Task: estimate the DFT-r2SCAN result for the (110) facet of Ir4Co5 in I4/mmm, No. 139 (film 11.0 angstroms in thickness).
Answer: calculated energy gap 0.0 eV

Q: What does DFT-HSE06 give for MnRuNiAl in F-43m, No. 216?
A: The calculated energy gap is 0.0 eV.

Task: estimate the HISS result for the (11-20) facet of LaPdP in P6_3/mmc, No. 194 (film 4.2 angstroms in thickness).
Answer: calculated energy gap 1.4 eV

Task: estimate the N12 result for Ge3Si2C in Cm.
Answer: calculated energy gap 0.0 eV

Q: What does DFT-HSE06 give for the (100) facet of orthorhombic V2O5 in Pmmn, No. 59 (film 3.5 angstroms in thickness)?
A: The calculated energy gap is 4.5 eV.
In the lab, bulk V2O5 (Pmmn) shows a band gap of 2.23 eV.

Q: What does BEEF-vdW give for SrCaZn2Si2 in P-3m1?
A: The calculated energy gap is 0.0 eV.

Q: What does DFT-HSE06 give for the (10-10) facet of CrNi5 in P-62m, No. 189 (film 3.7 angstroms in thickness)?
A: The calculated energy gap is 0.0 eV.

Task: estimate the vdW-DF3-opt2 result for the (010) facet of Sc4BBrCl4 in C2/m, No. 12 (film 5.3 angstroms in thickness).
Answer: calculated energy gap 0.0 eV

Q: What does DFT-r2SCAN give for the (110) facet of Sc2Cu2Sn in Cmmm, No. 65 (film 3.9 angstroms in thickness)?
A: The calculated energy gap is 0.0 eV.

Task: estimate the DFT-r2SCAN result for the (010) facet of Ba3IrO6 in C2/m, No. 12 (film 6.0 angstroms in thickness) (remark: not the ground state).
Answer: calculated energy gap 0.8 eV

Q: What does HISS give for VWSn in I4/mmm, No. 139?
A: The calculated energy gap is 0.0 eV.

Q: What does DFT-r2SCAN give for the (0001) facet of Cs2CeCl6 in P-3m1, No. 164 (film 6.0 angstroms in thickness)?
A: The calculated energy gap is 2.0 eV.

Task: estimate the HSE03 result for the (100) facet of InBi3Te4 in I4/mmm, No. 139 (film 6.4 angstroms in thickness).
Answer: calculated energy gap 0.0 eV

Task: estimate the M06 result for Mg5Se4Te in I4/m.
Answer: calculated energy gap 3.0 eV

Task: estimate the HSEsol result for Y2RuNi in Fm-3m.
Answer: calculated energy gap 0.0 eV

Q: What does BEEF-vdW give for HfTa5Ir10 in P2/m, No. 10?
A: The calculated energy gap is 0.0 eV.

Q: What does DFT-HSE06 give for the (100) facet of BaMg2AgGa in I4mm, No. 107 (film 7.0 angstroms in thickness)?
A: The calculated energy gap is 0.0 eV.

Q: What does HISS give for the (010) facet of Sr2GeO4 in Fddd, No. 70 (film 10.4 angstroms in thickness)?
A: The calculated energy gap is 5.0 eV.

Task: estimate the DFT-HSE06 result for the (110) surface of TiV2Mo in Fm-3m (6.5 Å film).
Answer: calculated energy gap 0.0 eV

Task: estimate the DFT-HSE06 result for In5AlP6 in Pm, No. 6.
Answer: calculated energy gap 1.8 eV

Task: estimate the DFT-HSE06 result for GaAl3P2As2 in P3m1.
Answer: calculated energy gap 2.0 eV

Q: What does DFT-r2SCAN give for V6CrRu in P4/mmm, No. 123?
A: The calculated energy gap is 0.0 eV.

Q: What does DFT (LDA) give for Sc3RhNi2 in P4/mmm, No. 123?
A: The calculated energy gap is 0.0 eV.

Q: What does DFT-HSE06 give for W4Rh5Zn in P4/mmm, No. 123?
A: The calculated energy gap is 0.0 eV.

Task: estimate the r²SCAN+rVV10 result for a freestanding sheet of InSiS3 in C2/m, No. 12 (1L nanosheet).
Answer: calculated energy gap 1.9 eV

Task: estimate the DSH result for M'-LuTaO4 in P2/c.
Answer: calculated energy gap 6.6 eV

Task: estimate the HSEsol+SOC result for the (110) facet of MgSc3Ir2 in P4/mmm, No. 123 (film 6.6 angstroms in thickness).
Answer: calculated energy gap 0.0 eV

Q: What does DFT-PBEsol give for the (11-20) facet of PtCu2Al2 in P3m1, No. 156 (film 8.1 angstroms in thickness)?
A: The calculated energy gap is 0.0 eV.

Q: What does DFT-HSE06 give for the (11-20) surface of Rh2Zn4GeSi in P-6m2 (4.1 Å film)?
A: The calculated energy gap is 0.0 eV.

Task: estimate the DFT-PBEsol result for CuSi2P3 in Cm, No. 8.
Answer: calculated energy gap 0.0 eV

Q: What does DFT-r2SCAN give for ordered Cs1.5Rb0.5Cd2OSe2 in P1, No. 1?
A: The calculated energy gap is 1.9 eV.

Q: What does DFT-HSE06 give for BeZn2STe2 in P63mc?
A: The calculated energy gap is 1.5 eV.